Computed values

When ordered SnGeSe₁.₇₅S₁.₂₅ (No. 1) is calculated with rev-vdW-DF2 (remark: doubtful: the cell and its end members may not have kept one structure), the alloy formation enthalpy from the P21/c parent compounds SnGeSe₃ and SnGeS₃ is 10.83 meV/atom. When SnGeSe₂S (No. 4) is calculated with HSE12s (remark: doubtful: it includes the strain energy of another functional's geometry), the alloy formation enthalpy from the P21/c parent compounds SnGeSe₃ and SnGeS₃ is 2.590 meV/atom.